DFT results

Cr3Si-type Nb<sub>3</sub>Rh(100), outermost layer half a plane of Nb, subsurface Nb<sub>2</sub>Rh; DFT (r2SCAN); WF: 4.07 eV
BiMoO<sub>4</sub> (Cmcm); DFT (r2SCAN); E<sub>form</sub>: -1.83 eV per atom
1T-platinum disulfide (P-3m1), Pt_S–S_Pt double antisite, charge: 0; r2SCAN+rVV10; energy required to interchange two atoms on nearby lattice sites: 3.45 eV
orthorhombic magnesium silicon nitride(010) (Pna2<sub>1</sub>), outermost layer N, subsurface MgSi, from the bulk band edges; hybrid DFT (HSE06); CBM depth below vacuum: 0.86 eV
PrTeCl(101) (P4/nmm), outermost layer Te, subsurface Cl; r2SCAN+rVV10 (remark: 4f levels left out); average surface stress (f<sub>xx</sub> + f<sub>yy</sub>)/2 (positive in tension): 1.7 N/m
L12 Mn3Ge (Pm-3m), dilute Mo solute; DFT (r2SCAN) (remark: it replaces Mn); E<sub>sol</sub> at the solubility limit: 0.42 eV; volume change: 5.6 Å³ per solute atom
KNd<sub>2</sub>CuS<sub>4</sub>(130) (Cmcm), outermost layer half a plane of Cu, subsurface K; DFT (r2SCAN) (remark: 4f levels left out); average surface stress (f<sub>xx</sub> + f<sub>yy</sub>)/2 (positive in tension): 0.7 N/m
calcium pyrotantalate (C2/m), tantalum antisite on the calcium site (Ta<sub>Ca</sub>); DD-RSH-CAM (remark: further charges may be stable); (3+/2+) charge transition level above the VBM: 4.92 eV; (3+/2+) charge transition level below the CBM: 3.46 eV; (2+/0) charge transition level above the VBM: 6.59 eV; (2+/0) charge transition level below the CBM: 1.79 eV; (0/-) charge transition level above the VBM: 6.90 eV; (0/-) charge transition level below the CBM: 1.47 eV
Co<sub>1.5</sub>Ni<sub>0.5</sub>MnSn (Fm-3m), random solid solution; DFT (r2SCAN); E<sub>form</sub>: -0.19 eV per atom
Sr<sub>4</sub>Bi<sub>2</sub>O (I4/mmm), Va<sub>Sr</sub> migration, ion charge: 2, path: the easiest; HSE06 on a learned potential's paths; migration barrier: 0.83 eV
NaCu<sub>2</sub>HfCl<sub>8</sub> (P-1); r2SCAN+rVV10; magnitude of the spin contribution to the copper magnetic moment in the presence of SOC: 0.34 μB
skutterudite Co<sub>2</sub>Ge<sub>3</sub>S<sub>3</sub> (R-3); DFT (r2SCAN); nearest-neighbour bond length d(Co–S): 2.23 Å; nearest-neighbour bond length d(Co–Ge): 2.29 Å
EuCu2Sn2 (C2/m), (100) surface, ending in half a plane of Eu over Sn; DFT (r2SCAN); average surface stress (f<sub>xx</sub> + f<sub>yy</sub>)/2 (positive in tension): -0.2 N/m
gallium nitride, defect pair of interstitial beryllium and a substitutional lithium impurity at the gallium site (Be<sub>i</sub>–Li<sub>Ga</sub>); hybrid DFT (HSE06) (remark: Li_Ga–Be_i can rearrange into a lower defect); E<sub>bind</sub> (isolated defects minus complex) for Li<sub>Ga</sub><sup>-</sup> + Be<sub>i</sub><sup>2+</sup> -> (Li<sub>Ga</sub>–Be<sub>i</sub>)<sup>+</sup>: 3.01 eV
vanadium pentoxide (Pnma), interstitial hydrogen (H<sub>i</sub>); r2SCAN+rVV10 with HSE06 band edges; unpaired electron count at charge +1: 0.00; unpaired electron count at charge 0: 1
palladium(II) selenide (P4<sub>2</sub>/mbc), interstitial copper (Cu<sub>i</sub>); r2SCAN with HSE06 band edges; (+/0) charge transition level above the VBM: 0.91 eV; (+/0) charge transition level below the CBM: 0.01 eV